DFT results

Task: estimate the rev-vdW-DF2 result for solid Ru(C20H28) (C20H28 has SMILES CC(C)(C)C([c-]1cccc1)C([c-]1cccc1)C(C)(C)C) (molecular crystal, space group P21212, 2 formula units per primitive cell, an ordered model of a disordered crystal).
Answer: density 1.506 g/cm³, shortest lattice constant 7.750 Å, middle lattice constant 9.693 Å, longest lattice constant 10.846 Å and lowest optical phonon wavenumber at Γ 27 cm-1

Task: estimate the rev-vdW-DF2 result for solid Ga2(C5H9O2)2(C4H9)4 (C5H9O2 has SMILES [O-]CC1CCCO1, C4H9 has SMILES [CH2-]C(C)C) (molecular crystal, space group P-1, 1 formula unit per primitive cell, hypothetical packing copied from the Al analogue).
Answer: density 1.305 g/cm³ and lowest optical phonon wavenumber at Γ 27 cm-1